1. the gas-phase reaction BCl2(OSiH3) → BCl(OSiH3) + Cl: PBE0-D3(BJ) (remark: not checked against measurements) BDE at 298 K 494.0 kJ mol⁻¹, ΔS(298 K, 1 bar) for the reaction 143 J/(mol K)
2. gas-phase reaction RuCl → Ru + Cl: r2SCAN-D4//PBE0-D3(BJ) (remark: not checked against measurements; spin-orbit coupling is treated only roughly) BDE at 298 K 352.8 kJ mol⁻¹
3. gas-phase reaction NbO(OMe)3 → NbO(OMe)2 + OMe: ωB97M-V//PBE0-D3(BJ) (remark: not checked against measurements) BDE at 298 K 440.5 kJ mol⁻¹, reaction free energy at 298 K and 1 bar 386 kJ mol⁻¹, reaction free energy at 500 K and 1 bar 347 kJ mol⁻¹, reaction free energy at 700 K and 1 bar 309 kJ mol⁻¹
4. gas-phase reaction BiMe2(SiMe3) → BiMe2 + SiMe3: ωB97M-V//PBE0-D3(BJ) (remark: not checked against measurements) BDE at 298 K 228.7 kJ mol⁻¹, reaction free energy at 298 K and 1 bar 178 kJ mol⁻¹, reaction free energy at 500 K and 1 bar 143 kJ mol⁻¹, reaction free energy at 700 K and 1 bar 108 kJ mol⁻¹
5. gas-phase reaction AlH2(OiPr) → AlH2 + OiPr: CCSD(T)//PBE0-D3(BJ) (remark: not checked against measurements) BDE at 298 K 495.3 kJ mol⁻¹
6. gas-phase reaction GaF3(CO) → GaF3 + CO: PBE0-D3(BJ) (remark: this method missed its lab check) BDE at 298 K 49.7 kJ mol⁻¹, ΔS(298 K, 1 bar) for the reaction 127 J/(mol K)
7. gas-phase reaction Mg(nPr)2 → Mg(nPr) + nPr: ωB97M-V//PBE0-D3(BJ) (remark: not checked against measurements) BDE at 298 K 245.0 kJ mol⁻¹, reaction free energy at 298 K and 1 bar 189 kJ mol⁻¹, reaction free energy at 500 K and 1 bar 149 kJ mol⁻¹, reaction free energy at 700 K and 1 bar 108 kJ mol⁻¹
8. gas-phase reaction Rh(allyl)(chd) → Rh(chd) + allyl, chd: 1,3-cyclohexadiene: PBE0-D3(BJ) (remark: not checked against measurements; a structure keeps a stray imaginary mode) BDE at 298 K 337.1 kJ mol⁻¹, ΔS(298 K, 1 bar) for the reaction 201 J/(mol K)
9. the gas-phase reaction W(PF3)6 → W(PF3)5 + PF3: ωB97M(2)//PBE0-D3(BJ) (remark: this method missed its lab check) BDE at 298 K 216.9 kJ mol⁻¹
10. gas-phase reaction TaOCl3 → TaOCl2 + Cl: ωB97M(2)//PBE0-D3(BJ) BDE at 298 K 470.1 kJ mol⁻¹
11. gas-phase reaction ZrPh4 → ZrPh3 + Ph: PBE0-D3(BJ) (remark: not checked against measurements) BDE at 298 K 344.3 kJ mol⁻¹, ΔS(298 K, 1 bar) for the reaction 184 J/(mol K)
12. the gas-phase reaction SiCl4(NMe3) → SiCl4 + NMe3: ωB97M(2)//PBE0-D3(BJ) (remark: not checked against measurements; a ligand is only loosely held) BDE at 298 K 18.5 kJ mol⁻¹